Calculated properties

Formula  Space group  Case  Functional  Remark  Result
perovskite CaPbO3  -  -  MACE-MPA-0 (machine-learned potential)  -  energy of formation -1.9 eV per atom
Zr6Ru2LiZn3  #107  -  PBEsol  -  density of states within about 0.4 eV of the Fermi level 0.623 states/eV per atom; shear modulus (Hill average) 50.90 GPa; Young's modulus (Hill average) 134.5 GPa; highest zone-centre vibration of the computed cell 421.1 cm⁻¹; energy of mixing from Zr3RuZn2 and Zr3RuLi2 in the P4/mmm structure -23.72 meV/atom; Poisson's ratio (Hill average) 0.321
Ca2CoTeO6  #14  v_O^× defect (site 1 of 3), 40-atom cell  r²SCAN  -  net spin moment of the cell 12 μB; largest spin moment on one atom 2.606 μB
Rh8Sn  I4/mmm  (001) surface, 5.8 Å film  PBEsol  -  theoretical band gap 0.0 eV
HgMgTe2  #160  (11-20) face, 6.9 Å film  r²SCAN  -  theoretical smallest direct gap 1.597 eV
Zr3Rh2PdAl2In  #38  -  PBEsol  -  volume 18 Å³ per atom
WIr2Al8  Immm  -  HSEsol+SOC  -  theoretical band gap 0.0 eV
SrCa3Zn2  #123  (101) face, 14.3 Å film  PBEsol  -  work function 3.0 eV
Ga2TeS  #12  2D sheet, 2 layers  MGGAC  -  theoretical band gap 1.9 eV
SrVNiAs2  #119  H_i^× defect, 25-atom cell, from the pure elements  optPBE-vdW  doubtful: it includes the strain energy of another functional's geometry  defect formation energy 0.6 eV
Cu3SbS4  Pmn21  Be substituting for Cu (site 2 of 2), 1 in 12  HSE06  doubtful: the run may have ended in a false, metastable or unconverged electronic or spin state  substitution energy -0.3 eV
BaZrO3  #140  Y_Zr defect, 1 in 8  r2SCAN+rVV10  -  net spin moment of the cell 0.999 μB; largest spin moment on one atom 0.077 μB
La2RuSi  #160  -  PBEsol  doubtful: the average over energy may be far from the value at the Fermi level itself, and can even change the other way  density of states within about 0.4 eV of the Fermi level 1.085 states/eV per atom
MgBe2S3  Cc  Se substituting for S (next to 2 Be), 1 in 18  DD-r2SCANH  -  theoretical widest gap near the Fermi level 4.685 eV; theoretical gap between filled and empty levels 4.685 eV
MgHg3Se2Te2  #35  -  HSE06  -  theoretical widest gap near the Fermi level 0.639 eV; theoretical gap between filled and empty levels 0.639 eV
rock-salt CeO  -  (110) face, 12.2 Å film  PBEsol  -  density of states within about 0.2 eV of the Fermi level 2.079 states/eV per atom
BaTlAs  P3m1  (11-20) surface, 9.2 Å film  PET-OMat-S (machine-learned potential)  -  surface energy 0.4 J/m²
In3Ga2Te5  I4/mmm  -  PBEsol  without LO-TO splitting  top optical phonon 129 cm⁻¹
BaSr2Cu  -  film, in (11-20) orientation,, about 9 Å thick (on the ordered crystal's own axes), with Ca for the outermost Ba  r²SCAN  -  theoretical band gap 0.0 eV
Co7Cu3  #156  Ni_Co defect (site 7 of 7), 14.3% Ni  WC  -  density of states within about 0.4 eV of the Fermi level 0.871 states/eV per atom; spin polarisation near the Fermi level -55.23 %; net spin moment of the cell 10.13 μB; largest spin moment on one atom 1.667 μB
Sr2CrNbO6  C2/m  neutral O interstitial, 30-atom cell  TASK  not the ground state  net spin moment of the cell 9.012 μB; largest spin moment on one atom 2.953 μB
Ag6GaAl  #123  O_i^× defect, 32-atom cell  r²SCAN  -  density of states within about 0.4 eV of the Fermi level 0.265 states/eV per atom
Sn3Ge3Si2  #6  -  PBEsol  -  density of states within about 0.4 eV of the Fermi level 0.082 states/eV per atom
Sr2SbSnP  P21/m  (010) surface, 4.4 Å film  PBEsol  -  surface energy 0.6 J/m²
Hf2MnIn  #123  (110) face, 8.9 Å film  PET-OMat-S (machine-learned potential)  -  surface energy 1.5 J/m²
La8Rh5Co  #82  Pd_Rh defect (site 1 of 2), 1 in 10  r²SCAN  -  density of states within about 0.4 eV of the Fermi level 0.578 states/eV per atom
Bi3Sb2Te2  #12  (100) face, 14.4 Å film  r²SCAN  -  density of states within about 0.2 eV of the Fermi level 0.299 states/eV per atom
SnGe2Si2  #2  Pb_Sn defect, 1 in 6  WC  doubtful: it includes the strain energy of another functional's geometry  substitution energy 0.7 eV
V3Zn2N  #213  (001) face, 4.9 Å film  r²SCAN  -  mean distance to the nearest neighbour 2.078 Å; distance between the film's outermost nuclei 4.085 Å; shortest distance between two atoms 1.812 Å
CrRuIrGa  F-43m  (110) surface, 6.3 Å film  BEEF-vdW  not the ground state  net moment 0.5 μB per atom
Ti2NbSi6  #21  -  PBEsol  -  density of states within about 0.4 eV of the Fermi level 0.331 states/eV per atom
TiAs2-type HfSb2  -  (010) face, 3.7 Å film  rev-vdW-DF2  -  work function 4.2 eV